Computed values

dissociative electron capture by gaseous PdH2 to give PdH⁻ and atomic hydrogen | CCSD(T)//ωB97X-D3(BJ) (remark: not checked against measurements; a species has a lower, rearranged form) | minimum energy thermochemically required for the reaction at 0 K -0.24 eV
the gas-phase dissociative electron attachment e⁻ + SnH(SiH3) → SnH⁻ + SiH3 | PBE0-D3(BJ)//ωB97X-D3(BJ) (remark: not checked against measurements) | minimum energy thermochemically required for the reaction at 0 K 0.95 eV
formation of the ZrI⁺/Cl⁻ ion pair in electron collisions with free ZrClI molecules | r2SCAN-D4//ωB97X-D3(BJ) (remark: not checked against measurements) | minimum energy thermochemically required for the reaction at 0 K 8.23 eV
electron ionization of gaseous Hf(CF3)Cl3 with neutral loss of HfCl3 to leave CF3⁺ and 2 free electrons | r2SCAN-D4//ωB97X-D3(BJ) (remark: not checked against measurements) | minimum energy thermochemically required for the reaction at 0 K 12.10 eV
gas-phase dissociative ionization e⁻ + ZnH(vinyl) → ZnH + C2H3⁺ + 2 e⁻ | r2SCAN-D4//ωB97X-D3(BJ) (remark: not checked against measurements) | minimum energy thermochemically required for the reaction at 0 K 11.96 eV
gas-phase dissociative electron attachment e⁻ + OSiMe3 → Si(O)Me2 + CH3⁻, parent molecule: trimethylsiloxyl radical | CCSD(T)//ωB97X-D3(BJ) (remark: not checked against measurements) | minimum energy thermochemically required for the reaction at 0 K 0.95 eV
gas-phase EI fragmentation CoClBr2 + e⁻ → [CoClBr]⁺ + Br + 2e⁻ | B2GP-PLYP-D3(BJ)//ωB97X-D3(BJ) (remark: not checked against measurements) | minimum energy thermochemically required for the reaction at 0 K 11.94 eV
gas-phase EI fragmentation SiOCl(OH) + e⁻ → [SiO(OH)]⁺ + Cl + 2e⁻ | B2GP-PLYP-D3(BJ)//ωB97X-D3(BJ) (remark: not checked against measurements) | minimum energy thermochemically required for the reaction at 0 K 13.51 eV
formation of the TeCl2⁺/Cl⁻ ion pair in electron collisions with free TeCl3 molecules | ωB97M-V//ωB97X-D3(BJ) (remark: not checked against measurements) | minimum energy thermochemically required for the reaction at 0 K 6.77 eV
gas-phase dissociative ionization e⁻ + HfMeF3 → HfMeF2 + F⁺ + 2 e⁻ | CCSD(T)//ωB97X-D3(BJ) (remark: not checked against measurements) | minimum energy thermochemically required for the reaction at 0 K 24.47 eV
gas-phase dissociative electron attachment e⁻ + InMeCl → InMe + Cl⁻ | r2SCAN-D4//ωB97X-D3(BJ) (remark: not checked against measurements) | minimum energy thermochemically required for the reaction at 0 K -0.59 eV
the gas-phase dissociative ionization e⁻ + Ta(SiH3)Cl4 → Ta(SiH3)Cl3⁺ + Cl + 2 e⁻ | B2GP-PLYP-D3(BJ)//ωB97X-D3(BJ) (remark: not checked against measurements) | minimum energy thermochemically required for the reaction at 0 K 10.98 eV
the gas-phase dissociative ionization e⁻ + Mo(PhEt)(CO)3 → Mo(PhEt)(CO)2 + CO⁺ + 2 e⁻, PhEt: ethylbenzene | ωB97M-V//ωB97X-D3(BJ) (remark: not checked against measurements) | minimum energy thermochemically required for the reaction at 0 K 16.29 eV
gas-phase dissociative ionization e⁻ + ZnEt(OSiH3) → ZnEt + SiH3O⁺ (rearranged) + 2 e⁻ | PBE0-D3(BJ)//ωB97X-D3(BJ) (remark: not checked against measurements) | minimum energy thermochemically required for the reaction at 0 K 10.71 eV
gas-phase dissociative ionization e⁻ + AlH2Me → AlH2 + CH3⁺ + 2 e⁻ | B2GP-PLYP-D3(BJ)//ωB97X-D3(BJ) (remark: not checked against measurements) | minimum energy thermochemically required for the reaction at 0 K 13.20 eV
gas-phase ion-pair formation e⁻ + isoprene → CH3C(CH2)CHCH⁺ (rearranged) + H⁻ + e⁻, parent molecule: 2-methyl-1,3-butadiene | PBE0-D3(BJ)//ωB97X-D3(BJ) (remark: not checked against measurements) | minimum energy thermochemically required for the reaction at 0 K 10.84 eV